At the hybrid DFT (HSE06) level, Ti8Mg3Cd (C2/m) shows a ΔEf of -0.02 eV per atom.
According to hybrid DFT (HSE06), tetragonal AgIn4AlSe8 (P-42m) has a theoretical energy gap of 1.38 eV.
At the DFT (PBEsol) level, cubic Cr2Co (Fd-3m) (under biaxial strain of -1.5% in the (111) plane) shows an atomic volume of 10.9 Å³ per atom.
At the hybrid DFT (HSE06) level, hexagonal CoGe (P6/mmm) shows a near-Fermi-level density of states (DOS, window half-width ≈ 0.2 eV) of 0.230 states/eV per atom.
According to DFT (r2SCAN), In2Ga2P3Sb (Cmm2) has an atomic volume of 25.0 Å³ per atom.
At the DFT (r2SCAN) level, rhombohedral SrZnO2 (R-3m) (external pressure of 12 GPa) (remark: without LO-TO splitting) shows an ω_max(Γ) of 843 cm^-1.
Measurements on PbAl2O4 (P21) find a density of 5640 kg/m³. According to hybrid DFT (HSE06), hexagonal PbAl2O4 (P6322) has a crystal density of 5.438 g/cm³, an avg. NN distance rNN of 1.889 Å, a lattice parameter a of 5.122 Å, a c lattice constant of 8.742 Å and an average of the 9 shortest interatomic distances from the Pb site of 2.851 Å.
At the SevenNet-0 (machine-learned potential) level, Zr2V2W3 (R-3m) shows a Hill shear modulus of 22.94 GPa, a modulus of elasticity (Hill average) of 66.20 GPa, an elastic constant C11 of 226.0 GPa, an elastic constant C12 of 172.4 GPa, an elastic constant C13 of 174.8 GPa and an elastic constant C33 of 257.8 GPa.
According to DFT (r2SCAN), orthorhombic HfPtSi (Imm2) has a near-Fermi-level density of states (DOS, window half-width ≈ 0.2 eV) of 0.496 states/eV per atom, a Hill shear modulus of 86.12 GPa, a modulus of elasticity (Hill average) of 224.5 GPa, a relative total energy (Pnma phase taken as zero) of 59.94 meV/atom, a polycrystalline Poisson's ratio ν (Hill average) of 0.303 and an isotropic aggregate VP of 4.752 km s⁻¹.
According to hybrid DFT (HSE06), Re4S4Te3Se (R3m) (+0.5% biaxial strain in the (0001) plane) has a theoretical energy gap of 0.50 eV.
According to DFT (PBEsol), trigonal Hg6S2Se3Te (P3m1) (remark: without LO-TO splitting) has an ω_max(Γ) of 256 cm^-1.
According to MACE-MPA-0 (machine-learned potential), triclinic ordered Hf0.25Zr0.75O2 (P1) has an incompressibility of 191 GPa.